First-principles data

Crystal & Symmetry & Case & Method & Remark & Result \\
\hline
Tl2CoF5 & P4/mmm, tetragonal & - & r²SCAN+U & - & enthalpy of formation -2.08 eV per atom \\
NaTlTe2 & P6_3/mmc, hexagonal & - & r²SCAN+rVV10 & - & magnetization M 0.00 Bohr magnetons per atom \\
TbPtBi & P6_3mc, hexagonal & - & r2SCAN meta-GGA & 4f moments left out & magnetization M 0.00 Bohr magnetons per atom \\
Mn3Fe2GeO8 & R3m, rhombohedral & - & r²SCAN+U & - & volume 11.1 A^3/atom \\
MnFe12N4 & Im-3 & - & a learned potential, which relaxed it where DFT didn't & - & V (MLIP-relaxed) 10.68 A^3/atom; MLIP formation energy of the MLIP-relaxed structure 0.064 eV per atom; energy above hull after MLIP-only relaxation 133 meV per atom \\
cubic TlMnCl3 & - & - & HSE06+D3 & - & calculated bandgap 5.02 eV \\
CdInAlSe4 & I-4, tetragonal & - & an optimally tuned hybrid (PBE-based) & - & optimally tuned short-range exact-exchange fraction 33.1 %; ⟨r²⟩ − ⟨r⟩² of the Wannier function used for tuning 2.77 Å² \\
Mo2Ni3P & P6_3/mmc, hexagonal & - & r2SCAN meta-GGA & - & volume 11.8 A^3/atom \\
rutile-type CrO2 & - & element: Li & r²SCAN+U & - & avg. E_bind of interstitial Li 3.00 eV per atom; average Li intercalation voltage 3.00 V; volume expansion upon Li insertion 16.7 %; moles of Li atoms taken up per mole of host formula units 1; decomposition energy after filling with lithium (negative if stable) 101 meV per atom \\
Ca3PN & Pnma, orthorhombic & - & r²SCAN+rVV10 & - & enthalpy of formation -1.28 eV per atom \\
Li2Mn3O2F4 & P-4m2, tetragonal & - & r²SCAN+U & the magnetic order is undecided & magnetization M 0.45 Bohr magnetons per atom \\
LiFe6Zn2Ge4 & P6/mmm, hexagonal & - & r2SCAN meta-GGA & - & calculated bandgap 0.00 eV \\